Simulation summary

According to r²SCAN, Sc3Mg5 (space group I4/mmm, no. 139) has a cell parameter a of 5.062 Å, a lattice parameter c of 14.32 Å, a ρ of 2.320 g/cc and a mean nearest-neighbour distance of 3.087 Å.

According to GGA-PBEsol, Ni3Co (space group P63/mmc) (+1.2% biaxial strain in the (0001) plane) has a cell parameter a of 4.956 Å, a lattice parameter c of 3.971 Å, a ρ of 9.240 g/cc, a mean nearest-neighbour distance of 2.444 Å, a min. Ni–1NN distance of 2.444 Å and a maximum first-shell bond length around nickel of 2.489 Å.

At the r²SCAN level, Zr5BSn3 (space group P63/mcm) shows a cell parameter a of 8.552 Å, a lattice parameter c of 5.831 Å, a ρ of 7.401 g/cc and a mean nearest-neighbour distance of 2.722 Å.

At the r²SCAN level, CuLa2N3 (space group Immm, no. 71) (+2.4% (100) biaxial strain) shows a cell parameter a of 3.578 Å, a lattice parameter b of 4.019 Å, a lattice parameter c of 12.91 Å, a ρ of 6.859 g/cc, a mean nearest-neighbour distance of 2.193 Å and a min. Cu–1NN distance of 2.005 Å.

At the r²SCAN level, Cu3MoTi3 (space group R3m, no. 160) (at a pressure of 3 GPa) shows a cell parameter a of 2.758 Å, a lattice parameter c of 45.91 Å, a ρ of 7.088 g/cc, a mean nearest-neighbour distance of 2.618 Å, a min. Cu–1NN distance of 2.490 Å and a maximum first-shell bond length around copper of 2.758 Å.

According to r²SCAN+rVV10, Ge2Ga2Te5 (space group P-3m1, no. 164) has a cell parameter a of 4.084 Å, a lattice parameter c of 16.75 Å, a ρ of 6.334 g/cc, a mean nearest-neighbour distance of 2.815 Å, a min. Ge–1NN distance of 2.882 Å and a maximum first-shell bond length around germanium of 2.947 Å.

At the r²SCAN level, W2NbTa3C3 (space group P3m1, no. 156) (P3m1 ordering, 0% unlike pairs) shows a cell parameter a of 3.098 Å, a lattice parameter c of 14.49 Å, a ρ of 14.33 g/cc and a mean nearest-neighbour distance of 2.166 Å.

At the r²SCAN level, SnNiCa (space group P4/nmm, no. 129) (ε_[001] = +2%, uniaxial) shows a cell parameter a of 4.431 Å, a lattice parameter c of 6.940 Å, a ρ of 5.302 g/cc, a mean nearest-neighbour distance of 2.749 Å, a min. Ca–1NN distance of 3.087 Å and a maximum first-shell bond length around calcium of 3.472 Å.